Simulation summary

According to PBE, orthorhombic Fe3PtPd4Ni4 (Pmm2, No. 25) has a density of electronic states g(E) within roughly 0.4 eV on either side of the Fermi level of 0.951 states/eV per atom, a spin polarization near E_F of -58.37 % and a largest on-site spin moment of 3.201 Bohr magnetons. At the PBE level, monoclinic WTi3O8 (C2/m, No. 12) (under biaxial strain of +0.75% in the (010) plane) shows a density of electronic states g(E) within roughly 0.4 eV on either side of the Fermi level of 0.474 states/eV per atom, a spin polarization near E_F of 24.58 %, a largest on-site spin moment of 0.385 Bohr magnetons, a total energy per atom referenced to zero strain of 1.208 meV per atom and an average of the two in-plane principal stresses (tension taken as positive) of 2.651 GPa. According to PBE+D3(BJ), trigonal Bi2Se (P-3m1, No. 164) (remark: doubtful) has a density of electronic states g(E) within roughly 0.4 eV on either side of the Fermi level of 0.434 states/eV per atom. According to MS2, trigonal HfTiNbN3 (P3m1, No. 156) has a density of electronic states g(E) within roughly 0.4 eV on either side of the Fermi level of 0.399 states/eV per atom. According to PBE, monoclinic Hf2TaNi2Si3 (Cm, No. 8) ((001) in-plane biaxial strain of -2.4%, no out-of-plane cell relaxation) has a density of electronic states g(E) within roughly 0.4 eV on either side of the Fermi level of 0.418 states/eV per atom. According to PBEsol, hexagonal TiCo6Ge6 (P6/mmm, No. 191) ((11-20) in-plane biaxial strain of -3.6%, no out-of-plane cell relaxation) has a density of electronic states g(E) within roughly 0.4 eV on either side of the Fermi level of 0.682 states/eV per atom and an average of the two in-plane principal stresses (tension taken as positive) of -22.45 GPa. At the LDA level, monoclinic Mo3ReS4Te4 (Pm, No. 6) (under biaxial strain of +2.4% in the (001) plane) shows a density of electronic states g(E) within roughly 0.4 eV on either side of the Fermi level of 0.409 states/eV per atom. According to LDA, cubic Cr3ZnN (Pm-3m, No. 221) has a density of electronic states g(E) within roughly 0.4 eV on either side of the Fermi level of 1.069 states/eV per atom. At the PBEsol level, orthorhombic Nb2WMoS8 (Pmm2, No. 25) (at the lattice parameters of Nb2WMoSe8) (remark: doubtful: the average over energy may be far from the value at the Fermi level itself, and can even change the other way) shows a density of electronic states g(E) within roughly 0.4 eV on either side of the Fermi level of 0.415 states/eV per atom. At the revTPSS level, monoclinic Fe2CoNiB4 (Pm, No. 6) shows a density of electronic states g(E) within roughly 0.4 eV on either side of the Fermi level of 0.512 states/eV per atom, a spin polarization near E_F of -34.02 % and a largest on-site spin moment of 0.913 Bohr magnetons. According to LDA, monoclinic Nb2WTiO8 (Pm, No. 6) (under biaxial strain of -0.8% in the (001) plane) has a density of electronic states g(E) within roughly 0.4 eV on either side of the Fermi level of 0.448 states/eV per atom. According to PBEsol+D3(BJ), monoclinic Au3Ag4In5 (Cm, No. 8) (under biaxial strain of -2.25% in the (010) plane) has a density of electronic states g(E) within roughly 0.4 eV on either side of the Fermi level of 0.291 states/eV per atom. At the r2SCAN+rVV10 level, orthorhombic W3Zr5Si6Ge2 (Pmm2, No. 25) shows a density of electronic states g(E) within roughly 0.4 eV on either side of the Fermi level of 0.440 states/eV per atom. At the PBE+D3(BJ) level, tetragonal Ca2CdSnH8 (P4mm, No. 99) shows a density of electronic states g(E) within roughly 0.4 eV on either side of the Fermi level of 0.064 states/eV per atom. According to LDA, hexagonal V2S3Se (P-6m2, No. 187) ((0001) in-plane biaxial strain of +3%, no out-of-plane cell relaxation) has a density of electronic states g(E) within roughly 0.4 eV on either side of the Fermi level of 0.666 states/eV per atom, a spin polarization near E_F of -11.69 % and a largest on-site spin moment of 0.633 Bohr magnetons. At the rVV10 level, BaPtAs (P213) shows a density of electronic states g(E) within roughly 0.4 eV on either side of the Fermi level of 0.447 states/eV per atom.